Simulation summary

GW (G0W0@PBE) run on cubic potassium antimonide finished: calculated VBM–CBM gap = 1.58 eV [experimental value: band gap 1.4 eV (cubic, p-type)]
r2SCAN run on indium monosulfide, sheet, at the lattice parameters of InSe finished: calculated VBM–CBM gap = 1.51 eV
RPBE run on ordered CdS0.5Se0.5 (space group P-4m2), biaxially strained by -3% in the (001) plane finished: calculated VBM–CBM gap = 0.75 eV
PBE run on β-tridymite silica finished: calculated VBM–CBM gap = 5.37 eV [experimental value: SiO2 (amorphous): band gap 8.8 eV (photoconductivity threshold taken as the gap)]